| compound | space group | case | method | remark | result |
|---|---|---|---|---|---|
| six-coordinate site of α-AlF3(01-12) | - | reaction Al* + 3 F* + Ga(NMe2)3(g) → Al vacancy + AlF2(NMe2)(g) + GaF(NMe2)2(g) at a top Al atom (originally bonded to 6 F), cell area 1.92 nm² | ωB97M-V//r2SCAN+rVV10 | r2SCAN+rVV10 missed its lab check on which materials etch | overall reaction energy, normalised to the number of atoms removed 5.69 eV |
| H-terminated Si(110) (one H per top-layer Si atom) | - | surface Si atom (bonded to 4 Si, and to Ru of the adsorbate; 1.9 Å below the adsorbate-free surface's top heavy atom) beside reacted RuO4 (split into HO3Ru (with H from the slab, on Si) and O (on Si)), θ = 0.80 nm⁻² | r2SCAN ΔSCF on r2SCAN+rVV10 geometries | its lab check passed, but had no case like this; other products may be lower | Si 2p3/2 binding energy (referenced to the vacuum level of the adsorbate-free surface, calibrated to one measured line) 104.12 eV; XPS chemical shift of Si 2p3/2 from the substrate component 0.23 eV; ΔBE_initial(Si 2p3/2) vs. substrate peak 0.41 eV; Si 2p3/2 final-state shift vs. the substrate line -0.18 eV |
| polar orthorhombic (Pca21) HfO2 with N on 1.56% of the anion sites and F on 1.56% of the anion sites | - | stress-free, Hf32O62NF cell, uniform polarization reversal with oxygen crossing the cation planes, through Pbcm | r2SCAN+rVV10 | not checked against measurements | polarization switching barrier 163.7 meV per formula unit; ΔE between final and initial polarization states, E_final − E_initial, with dopants kept on their original sites 3.3 meV per formula unit; spontaneous polarization P_s (half the switched charge along c) 67.3 μC cm⁻² |
| β-Si3N4(0001) surface terminated with 6.0 NH2 and 6.0 NH per nm² | - | band of the scissor of NH2 bonded to Hf (mixed with the scissor of NH2 bonded to Hf and Si; scissor of NH2 bonded to Si; 2 modes per cell) at the reacting site before the step N-HfCl(NH2)2* + NH3 → N-Hf(NH2)3* + HCl (earlier: HfCl4 binds at N-H and loses Cl as HCl, then NH3 replaces the grafted group's Cl with NH2, releasing HCl (twice)), simulation cell of 1.5 nm² | r2SCAN+rVV10 | - | contrib. of named motion to band 57 % |
| W–N bond-breaking step in wet etching of surface-oxidized tungsten nitride by aqueous HF with H3O⁺ (WO2(OH)-NHWO2OH cluster) | - | alternative to the lowest reaction path found, bond from metal to entering group formed first, 3 extra explicit waters, c(etchant) = 1 mol/L, etchant fragments already together | LC-ωPBE-D3(BJ)/SMD//B3LYP-D4 | this method missed its lab check; the metal has fewer neighbors than in many solids, so may react far more easily than its film; the metal may hold too few waters; ωB97M-V's barriers on metals are below measured ones; forms with a further bridge, which can be much lower, were left out | activation free energy at 25 °C (largest rise from the reactants or any earlier minimum) 33.6 kJ/mol |
| OH-bearing amorphous InGaZnO4 in reconstructed form, with HCl added at 5.2 per nm² | - | recoil ejection of ZnCl from the surface, kick away from the surface along its normal, on ZnCl as a whole, 1 Zn-O and 2 Zn-Cl anchoring bonds, Zn 1.47 Å below the topmost atom, 1.16 nm² cell, 0 K | HSE06 on r2SCAN geometries | not checked against measurements; a learned potential made the glass | frozen-geometry removal energy E_rem of neutral ZnCl 6.19 eV |
| intermediate of the gas-phase ligand exchange Mo(CH2CHCH2)Cp(CO)2 + Al(CH3)2Cl → MoCpCl(CO)2 + Al(CH2CHCH2)(CH3)2 | - | on the singlet surface, new bonds made with the old ones still present | ωB97X-D3(BJ) | - | Al-C bond distance (bond that forms during the reaction) 2.07 Å; aluminum-carbon bond order from Mayer analysis for the bond that the reaction forms 0.79 |
| clean Al(111) | - | ordered monolayer of the sulfonic acid C8H18O3S (R-SO3H → RSO3* + ½ H2, R = octyl) | rev-vdW-DF2 | this kind of calculation missed its lab check | optimal packing density among 3.63, 4.15 and 4.84 (lowest energy per molecule) 4.15 molecules/nm² |
| gas-phase oxidative addition Rh(EtCp)(CO) + SiH2Cl2 → RhH(SiHCl2)(EtCp)(CO) | - | - | PBE0-D3(BJ)//ωB97X-D3(BJ) | the same calculation in ωB97M-V missed its lab check on transition metals' reaction enthalpies | enthalpy change of the reaction at 298 K -237.6 kJ/mol |
| Nd-substituted m-phase ZrO2 (P21/c) with a Nd cation fraction of 6.25% and a compensating O-vacancy fraction of 1.56% | - | coherent with the (111) plane of the polar phase at +2% biaxial strain, in its own most stable orientation, one SQS supercell (Zr30Nd2O63) | HSE06 on r2SCAN+rVV10 geometries | not checked against measurements; 4f levels left out | HOMO energy relative to the polar Pca2_1 film, anion-aligned -0.17 eV; conduction band minimum relative to that of the polar Pca21 film (aligned at the anions) -0.05 eV |
| amorphous In-Ga-Zn oxide (In:Ga:Zn = 1:1:2) | - | Zn atom (bonded to 4 O; 3.29 Å from the defect) at interstitial H (charge -1; as a hydroxyl; nearest metals Zn at 2.5 Å, Zn at 2.5 Å, Zn at 2.7 Å, Ga at 2.8 Å and In at 3.1 Å) | HSE06 on r2SCAN geometries | such values missed their lab check; a learned potential made the glass; it may ionize in a larger cell; metals trap two of the electrons, and in HSE06 such forms are almost never as stable as charge +1; includes a lasting rearrangement of the glass; the sign means little, as η is near 1 | ⁶⁷Zn NQCC (C_Q) -14.3 MHz |
| bare Pt(111) | - | C atom (bonded to H, N and C, and to Pt of the surface; one of 2 alike) of intact adsorbed pyridine, coverage 0.94 per nm² | r2SCAN ΔSCF on r2SCAN+rVV10 geometries | not checked against measurements | core-level C 1s binding-energy shift (relative to C bonded to H, N and C in gaseous pyridine, after adding the adsorbate-free surface's work function) -0.62 eV; initial-state part of the C 1s shift (relative to C bonded to H, N and C in gaseous pyridine, after adding the adsorbate-free surface's work function) 2.36 eV; final-state (screening) part of the C 1s shift (relative to C bonded to H, N and C in gaseous pyridine, after adding the adsorbate-free surface's work function) -2.98 eV |
| interstitial O near the a-HfO2/a-InGa3Zn2O8 interface | - | 0.7 Å inside a-HfO2 from interface 1, coordinated by 1 O (q = +2) or by 2 Hf and 2 Zn (q = -2) | HISS | one site in one model; not converged with the cell's size; its depth differs with its charge; the same calculation in HSE06 missed its lab check | +2/+1 CTL referenced to the VBM of amorphous InGa3Zn2O8 1.85 eV |
| Ru (ruthenium) | P63/mmc, no. 194 | F-H complex (off-center substitutional F at the Ru site, interstitial H), 96 atoms in the defect-free supercell | DFT-r2SCAN | not checked against measurements; may include binding to the vacancy beside F; the interaction reaches far, so further shells and periodic images may matter | binding energy E_b in the most energetically favorable arrangement identified (positive values indicate attraction) 0.480 eV |
| amorphous In-Ga-Zn-O (In:Ga:Zn = 2:3:1) | - | O atom (bonded to 3 Ga; 3.32 Å from the defect) at interstitial H (charge -1; as H on metal; nearest metals In at 1.7 Å, Zn at 2.7 Å, Zn at 2.9 Å, Ga at 3.3 Å and Ga at 3.8 Å) | LAK on r2SCAN geometries | such values missed their lab check; a learned potential made the glass; usually not the lowest form at this charge; includes a lasting rearrangement of the glass | nuclear quadrupole coupling constant C_Q of ¹⁷O 4.69 MHz |
| the reaction Ti(CH3)Cl3* → Ti(CH2)Cl3* + H* on Al-terminated γ-TiAl(110) precovered with 3.7 CH3CH(CH2)CH3 per nm² | - | 1.37 nm² cell | harmonic transition-state theory on rev-vdW-DF2 | this method missed its lab check on clean surfaces' barriers; the layer rearranges into a higher form than its reference, and a lower one may exist; the barrier may be too high, as the path starts above the reactants' lowest state; the surface itself rearranges; may include a further rebuilding of the surface; may be too fast, as any rise to the separated fragments isn't counted | log10 k_f(200 °C) in s⁻¹ 9.4; log10 k_f(300 °C) in s⁻¹ 10.1; log10 k_f(400 °C) in s⁻¹ 10.6 |
| bare Mo(110) | - | band of the symmetric C-H stretch of CH3 bonded to N (one mode per cell) at the reacting site after the step NMe2* → NMe* + CH3* (earlier: NMe2 is adsorbed alone), 1.1 nm² cell | DFT-PBEsol | the product may have lower forms | bond length averaged over the stretching bonds 1.106 Å |
| non-crystalline In-Ga oxide of metal composition In:Ga = 3:1 | - | O atom (bonded to 3 In and 1 Ga; 3.43 Å from the defect) at interstitial H (charge -1; as a hydroxyl; nearest metals Ga at 2.3 Å, In at 2.7 Å, In at 2.8 Å, In at 2.9 Å and In at 3.1 Å) | HSE06 on r2SCAN geometries | such values missed their lab check; a learned potential made the glass; metals trap two of the electrons, and in HSE06 such forms are almost never as stable as charge +1; includes a lasting rearrangement of the glass | nuclear quadrupole coupling constant C_Q of ¹⁷O 2.60 MHz |
| TiSi2(001) (Strukturbericht C54, clean surface) | - | C atom (bonded to H, 2 C and Ru, and to Ti of the surface) of intact adsorbed RuCp2, θ = 0.64 nm⁻² | r2SCAN on r2SCAN+rVV10 geometries | the thin slab distorts; the surface is metastable, as it has a lower form; partly dissociated, with a bond stretched by over 18%; a bond of the surface opens | ground-state q_Bader(C) -0.32 e; final-state partial charge on C from Bader analysis, including the charge of the core hole -1.20 e; Bader electron gain ΔN of the adsorbate in response to core ionization (overestimates the transferred charge) 0.73 |
| Be and Hf co-doped wurtzite GaN (16.7% and 16.7% of cation sites, respectively) | - | zero external stress, random alloy modelled by one Ga32Be8Hf8N48 SQS, no domain walls | DFT (LDA) | not checked against measurements | C11 310 GPa; C12 140 GPa; C13 127 GPa; C33 285 GPa; C44 86 GPa |
| non-crystalline Ga-Zn oxide of metal composition Ga:Zn = 1:5 | - | O atom (bonded to 3 Ga; 2.72 Å from the defect) at an O vacancy (charge +2; the missing O was bonded to 2 Ga and 1 Zn; nearest metals Zn at 2.3 Å, Ga at 2.9 Å, Ga at 2.9 Å, Zn at 3.0 Å and Zn at 3.2 Å) | HSE06 on r2SCAN geometries | such values missed their lab check; a learned potential made the glass; includes a lasting rearrangement of the glass | nuclear quadrupole coupling constant C_Q of ¹⁷O 5.79 MHz |
| the reaction HCOOH* → CHOH* + O* on Rh(211) precovered with 1.7 (EtCp) per nm² | - | 1.78 nm² cell | harmonic transition-state theory on rev-vdW-DF2 | this method missed its lab check on clean surfaces' barriers | log10 k_f(200 °C) in s⁻¹ 3.1; log10 k_f(300 °C) in s⁻¹ 4.6; log10 k_f(400 °C) in s⁻¹ 5.7; common logarithm of the rate constant of the back reaction in s⁻¹ per site, at 300 °C and unit coverages 1.8 |
| bimolecular gas-phase exchange ZnH(C2H5) + SiH4 → ZnH2 + SiH3CH2CH3 | - | - | ωB97M-V//ωB97X-D3(BJ) | not checked against measurements | 298 K activation enthalpy for the singlet channel measured from the separated-reactant asymptote 129.1 kJ/mol |
| hydroxylated α-Al2O3(0001) slab carrying 15.3 bridging OH groups per square nanometer of surface | - | Br atom (in AlBr; bonded to Al) of the adsorbed product of the step O-H* + O-AlBr2* → (O)2AlBr* + HBr (earlier: AlBr3 monomer binds at O-H and loses Br as HBr), θ = 0.73 nm⁻² | HSE06 ΔSCF on r2SCAN+rVV10 geometries | its lab check passed, but had no case like this; the product may have lower forms | Br 3d5/2 binding energy (referenced to the vacuum level of the adsorbate-free surface, calibrated to one measured line) 73.23 eV |
| dissociation of adsorbed SiFN(CH3)2 into adsorbed SiN(CH3)2 and F on Ni/Si-terminated NiSi(010) (b < a < c setting) | - | - | optB88-vdW//rev-vdW-DF2 | the same calculation in rev-vdW-DF2 missed its lab check | activation barrier relative to the adsorbed reactant 0.92 eV |
| interstitial O near the a-Al2O3/a-In3GaZn2O8 interface | - | d = 6.2 Å from interface 2 (a-In3GaZn2O8 side), In_1O_2 neighbour shell at q = +2, In_2Zn_1 at q = -2 | TASK | one site in one model; a metastable level in HSE06; the glass itself may hold the carrier; the defect moves or rebonds away from this site; not converged with the cell's size; its depth differs with its charge; the same calculation in HSE06 missed its lab check | -1/-2 CTL referenced to the VBM of amorphous In3GaZn2O8 0.51 eV |
| TiSi (titanium monosilicide) | Pnma, no. 62 | point defect Rh_Si | RPBE on r2SCAN geometries | not checked against measurements | defect formation energy of dissolved Rh, chemical potentials fixed by bulk Rh and bulk Si 0.84 eV |
| non-crystalline Ga-Zn oxide of metal composition Ga:Zn = 1:2 | - | Zn atom (bonded to 4 O; 3.85 Å from the defect) at an O vacancy holding two H (charge 0; as two H on metals; the missing O was bonded to 2 Ga and 1 Zn; nearest metals Zn at 1.7 Å, Ga at 2.3 Å, Ga at 2.3 Å, Zn at 3.4 Å and Ga at 3.4 Å) | DFT-r2SCAN | such values missed their lab check; a learned potential made the glass | ⁶⁷Zn NQCC (C_Q) 28.8 MHz; electric field gradient asymmetry parameter 0.47 |
| a regular Si-Si bond near the interface of SiO2 on relaxed Si0.5Ge0.5(001) | - | 0.7 Å into the Si0.5Ge0.5 from interface 2, total charge 0, reaction: Si-Si + H2O → Si-OH + H-Si | r2SCAN+rVV10 + transition-state theory with a kT/h prefactor | one path at one site in one model; not checked against measurements | common logarithm of the forward rate coefficient in s⁻¹, with zero-point correction, at 125 °C -6.6; common logarithm of the forward rate coefficient in s⁻¹, with zero-point correction, at 400 °C 1.6; decadic logarithm of the ZPVE-corrected rate constant of the reverse reaction in s⁻¹ at 125 °C -5.4; decadic logarithm of the ZPVE-corrected rate constant of the reverse reaction in s⁻¹ at 400 °C 2.3 |
| Ta_n cluster (n = 5) on silylated α-cristobalite SiO2(101) (OSiMe3 coverage 2.4 nm⁻², OH coverage 2.4 nm⁻²) | - | adsorbed without reacting with the surface | r2SCAN+rVV10 | this method missed its lab check; may include a change of the surface itself; an atom lies within the surface; the two forms lie at unlike depths, so it's no preference of shape; rests on an intact structure that is metastable against reacting with the surface; the flat form isn't level | energy of the heaped or upright form relative to the flat-lying form -2.60 eV |
| reactant complex of the gas-phase protolysis ScCp2Cl + HCOOH → Sc(HCOO)Cp2 + HCl | - | total electron spin 0 | ωB97X-D3(BJ) | - | H-Cl bond distance (bond that forms during the reaction) 1.94 Å; hydrogen-chlorine bond order from Mayer analysis for the bond that the reaction forms 0.21 |
| hydroxylated monoclinic ZrO2(-111), with 4.5 bridging OH per nm² | - | N atom (in C4H12HfN2; bonded to 2 C and Hf, and to Zr of the surface) of the adsorbed product of the step O-H* + O-Hf(NMe2)3* → (O)2Hf(NMe2)2* + HNMe2 (earlier: Hf(NMe2)4 binds at O-H and loses NMe2 as HNMe2), coverage 0.75 per nm² | r2SCAN ΔSCF on r2SCAN+rVV10 geometries | its lab check passed, but had no case like this; the product may have lower forms | N 1s binding energy (referenced to the vacuum level of the adsorbate-free surface, calibrated to one measured line) 402.59 eV |